Calculations on a Zn atom (neighbours O at 1.91, 1.96, 2.00 and 2.08 Å; nearest metal Zn at 2.89 Å; 2.42 Å from the defect) at an O vacancy (charge +2; the missing O was bonded to 1 In, 1 Ga and 2 Zn; nearest metals In at 2.4 Å, Zn at 2.4 Å, Ga at 2.6 Å, Zn at 3.0 Å and Zn at 3.2 Å) in amorphous InGaZnO4 generated with a cooling rate of 270 K/ps with r²SCAN (remark: such values missed their lab check; a learned potential made the glass) yield a ⁶⁷Zn quadrupolar coupling constant C_Q of 28.7 MHz and a quadrupolar asymmetry parameter ηQ of 0.81. With r2SCAN on r2SCAN+rVV10 geometries, we obtain for a C atom (in C2H5Zn; bonded to 3 H and C) of reacted ZnEt2 (split into C2H5Zn (on Co and Si) and C2H5 (on Si)) on adsorbate-free (111) surface of CoSi2 with Si/Co/Si as its top three atomic layers (θ = 0.91 nm⁻²) (remark: other products may be lower) a Bader atomic charge q(C) in the electronic ground state of 0.00 e, a final-state Bader charge of C, including the core-hole charge of -1.10 e and an adsorbate Bader electron gain in the core-hole state (overstates charge transfer) of 0.45. Calculations on gaseous Co(SiH3) (name: (silyl)cobalt) with B2GP-PLYP-D3(BJ)//ωB97X-D3(BJ) (remark: not checked against measurements) yield a vertical ionization energy of 8.10 eV and an IE_ad of 7.87 eV. Calculations on the nitrogen-nitrogen pair (N_O–N_O) in α-Al2O3 (spin-1 center in the +2 charge state, symmetry close to C1) with r2SCAN on HSE06 geometries (remark: such values missed their lab check; not corrected for spin contamination) yield a spin-spin contribution to the zero-field splitting D of 20339 MHz and a magnitude of the transverse zero-field splitting from dipolar spin-spin coupling alone of 193 MHz. Calculations on TiClBr2⁻ formation by electron attachment to gas-phase TiCl2Br2 with loss of a neutral chlorine atom with CCSD(T)//ωB97X-D3(BJ) (remark: not checked against measurements; a large triples correction) yield a thermochemical onset at 0 K of 1.86 eV. Calculations on an O atom (bonded to 2 In and 1 Ga; 3.77 Å from the defect) at interstitial H (charge +1; as a hydroxyl; nearest metals Zn at 2.4 Å, Zn at 2.4 Å, In at 2.7 Å, In at 2.8 Å and In at 2.8 Å) in amorphous In-Ga-Zn oxide (In:Ga:Zn = 2:1:3) with r²SCAN (remark: not checked against measurements; a learned potential made the glass; without the cell's charged background, about 0.2 eV higher per unit of positive charge; with the core hole its sign may differ) yield an initial-state chemical shift of the O 1s binding energy from its mean in the defect-free film of 0.53 eV and an initial-state O 1s core-level binding energy shift relative to the same atom in the defect-free structure of 0.46 eV. Calculations on a Zn atom (bonded to 3 O; to 4 O without the defect; 1.88 Å from the defect) at an O vacancy (charge 0; the missing O was bonded to 1 In and 3 Zn; nearest metals In at 1.5 Å, Zn at 1.8 Å, Zn at 1.9 Å, Zn at 2.6 Å and Zn at 3.0 Å) in amorphous In-Ga-Zn-O (In:Ga:Zn = 5:1:6) with r²SCAN (remark: not checked against measurements; a learned potential made the glass; with the core hole its sign may differ) yield an initial-state chemical shift of the Zn 1s binding energy from its mean in the defect-free film of 0.85 eV and an initial-state Zn 1s core-level binding energy shift relative to the same atom in the defect-free structure of 0.84 eV. With r2SCAN+rVV10, we obtain for the reaction [C2H3O2]* + WF6 → F* + [C2H3O2]WF5 at a full inhibitor layer of acetic acid (bound by AcOH + NH2* → C2H3O2* + NH3; 4.3 per nm²), less one molecule per cell, on amorphous Si3N4 with 4.3 NH2 and 4.3 NH per 100 Å² of surface (surface cell area 1.16 nm²) (remark: an unconfirmed saddle; one patch of a glass that a learned potential made; the slab has a lower form) a W–O distance of the forming or breaking bond in the activated complex of 2.12 Å, a F–Si distance of the forming or breaking bond in the activated complex of 1.73 Å, a W–F distance of the forming or breaking bond in the activated complex of 2.34 Å and an O–Si distance of the forming or breaking bond in the activated complex of 1.94 Å.